When Pt2Ir3Ru3P4 (P-43m) is calculated with r²SCAN, the volume is 14.3 Å³/atom.
We ran r²SCAN on the TiBeNd2O6(0001) surface (R-3) and found that its surface energy is 0.89 J/m2.
When Si, doped with 10^19.88 cm⁻³ B, grown at 900 °C with 10^−2.5 bar of hydrogen, annealed at 400 °C is calculated with our DFT code (r2SCAN) (remark: an upper limit), the log10 of the compensating charge per cm³ is 12.
We ran r²SCAN on SnGaIr (R-3m) and found that its energy of formation is -0.31 eV/atom.
We ran r²SCAN on a neutral N vacancy defect (Vac_N) in Ta2N (P-31m) (nitrogen-rich environment) and found that its defect formation energy is 3.43 eV.
When Cr3B4 (Immm) is calculated with GGA-PBE, the net moment is 0.00 μB/atom.
As measured, AlMnGe (P4/nmm) has a density of 5.65 g/cm³ (tetragonal). We ran r²SCAN on C38-type AlMnGe and found that its density is 5.76 g/cm³, its energy above competing phases is 20 meV/atom, its cohesive energy is 3.76 eV/atom and its states at Fermi level is 0.31 per eV per atom.
When TlRuAc2 (P4/mmm) is calculated with r2SCAN+rVV10, the energy of formation is -0.20 eV/atom.
When the O self-interstitial (O_i) in 2H-CuYO2 is calculated with r²SCAN, the binding energy of one added O atom is 1.23 eV, the volume that one added O atom takes up is -2.3 Å³, the change of the cell's net moment with one O atom added is 2 μB and the size of the change of volume on adding one O atom is 2.3 Å³.
When the RhTi(111) surface (P4/mmm) is calculated with r2SCAN+rVV10, the surface energy is 2.35 J/m2.
We ran r2SCAN+rVV10 on the CuLaPbS3(001) surface (Pnma) (against: CdTe) and found that its semilocal ionisation energy is 5.12 eV and its semilocal electron affinity is 3.41 eV.
When CuGaSe2 with a CuGaS2 content of 40% and beryllium doping of 10^17.5 cm⁻³, for a growth temperature of 950 °C, an anion share of 1 and a copper share of 1 is calculated with VASP (PBEsol), the log10 of the holes per cm³ is 21.01, the log10 of the solubility per cm³ is 20.84 and the supersaturation is -0.817 eV.
When IrSrSi (I41md) is calculated with r²SCAN, the net moment is 0.00 μB/atom.
We ran r²SCAN on GdCuO3 (R-3c) and found that its largest atomic moment is 6.86 μB, its magnetisation is 0.00 T and its lead of parallel spins over the best other order is -62 meV per magnetic atom.
When the (101) surface of NaAuSn (Pnma) is calculated with r²SCAN, the work function is 3.20 eV.
We ran HSE06 on AsClF4 (P1) and found that its calculated least direct gap is 5.56 eV.
We ran GGA-PBEsol on Bi2CuLa (P4/nmm) and found that its net moment is 0.00 μB/atom.
We ran r²SCAN on LiSrPd (P63/mmc) and found that its energy of formation is -0.39 eV/atom.
When RuNiLa2 (Pm-3m) is calculated with r²SCAN, the net moment is 0.00 μB/atom.
We ran r²SCAN on VNa3O3S (R3c) and found that its net moment is 0.00 μB/atom.
We ran B3LYP-D3(BJ) energies with OrbMol vibrations in transition-state theory and a hole-coating simulation on the SiH3(NH2) molecule at 100 °C and found that its log10 of the slower surface's coated share is -8.14.
When Ca-doped Al14Ga22N36 is calculated with VASP (PBE+U), the level above the valence edge is 0.9355 eV, the log10 of the hole capture coefficient is -6.39 cm³/s, the DLTS peak temperature is 417 K and the radiative electron capture coefficient is 0.178 10⁻¹³ cm³/s.
When Sr6IrPt2 (P-62m) is calculated with r²SCAN, the density is 6.77 g/cm³, the energy above competing phases is 66 meV/atom, the cohesive energy is 3.75 eV/atom and the states at Fermi level is 0.37 per eV per atom.
As measured, UAsTe (I4/mmm) has a density of 9.836 g/cm³ (UGeTe type, X-ray diffraction). We ran r²SCAN on UAsTe (I4/mmm) and found that its density is 9.36 g/cm³, its energy above competing phases is -30 meV/atom, its cohesive energy is 4.55 eV/atom and its states at Fermi level is 0.68 per eV per atom.
We ran r²SCAN on Pd8Zr (I4/mmm) and found that its net moment is 0.00 μB/atom.
When ZnCdBaO3 (Imm2) is calculated with r²SCAN, the density is 6.81 g/cm³, the energy above competing phases is 53 meV/atom and the cohesive energy is 4.06 eV/atom.
We ran r2SCAN+rVV10 on Rh3Si2Te4 (P21/c) and found that its net moment is 0.00 μB/atom.
When Mg4PCl5 (C2/m) is calculated with r²SCAN, the electronic permittivity by r2SCAN is 3.53.
When Sn2VNb4Si (I4/mcm) is calculated with GGA-PBEsol, the density is 8.35 g/cm³ and the states at Fermi level is 0.59 per eV per atom.
We ran r2SCAN+rVV10 on CrGeTe2 (P4/mmm) and found that its density is 6.43 g/cm³, its energy above competing phases is 140 meV/atom, its cohesive energy is 3.38 eV/atom and its states at Fermi level is 0.24 per eV per atom.
When RhTlSe2 (R-3m) is calculated with r²SCAN, the energy of formation is -0.47 eV/atom.
When OsLi4H6 (R-3c) is calculated with r²SCAN, the energy of formation is -0.47 eV/atom.